Computed values

Q: What does DFT-PBEsol give for S substituting for Te (8-fold site) in Ni6GeTe2 (space group I4mm) (1 in 8)?
A: The substitutional energy is -0.34 eV.

Task: estimate the DFT-PBEsol result for a Sb-on-Sn substitution in Sr₂SnF₈ (space group C2/m) (site fraction 1/4).
Answer: net μ_spin per cell 1 μB and maximum spin magnetic moment on a single atom 0.210 μB

Q: What does DFT-HSE06 give for the (010) surface of Mg2C3 (space group C2/m) (7.0 Å film)?
A: The EA is 2.19 eV.

Q: What does DFT-HSE06 give for a neutral Zr-on-Ni antisite (5-fold site) in Zr2PtNi3Si4 (space group P-4m2) (40-atom cell)?
A: The N(E) within ~0.4 eV of EF is 0.381 states/eV per atom.

Task: estimate the r2SCAN+SOC result for Zr5S2 (space group C2/c) (remark: doubtful: it includes the strain energy of another functional's geometry).
Answer: formation energy from the elements -1.04 eV per atom

Task: estimate the DFT-r2SCAN result for GdF₃ (space group Pnma).
Answer: V/N 12.6 Å3/atom

Task: estimate the DFT-PBEsol result for ScHf2Zr4Ti (space group P4/mmm).
Answer: length of lattice vector a 4.407 Å and unit cell dimension c 8.807 Å

Q: What does DFT-HSE06 give for CaRuB (space group P4/nmm) (remark: doubtful)?
A: The elastic modulus C11 is 183.8 GPa, the elastic modulus C12 is 43.22 GPa and the νH is 0.217.

Q: What does HSE12s give for a (001)-oriented MgV₅Ru₆ surface (space group Immm) (film thickness 18.9 Å) (remark: doubtful: it includes the strain energy of another functional's geometry)?
A: The surface energy γ is 2.98 J m⁻².

Task: estimate the optPBE-vdW result for V₅Ga₂Si (space group I4/mcm).
Answer: N(E) within ~0.4 eV of EF 0.631 states/eV per atom

Q: What does mTASK give for La₂Sb (space group P4/nmm) (remark: doubtful: the run may have ended in a false, metastable or unconverged electronic or spin state)?
A: The N(E) within ~0.4 eV of EF is 0.792 states/eV per atom.

Task: estimate the WC result for a (001)-oriented SrPd₄In₆ surface (space group I4̄2m) (film thickness 10.0 Å).
Answer: work function 3.89 eV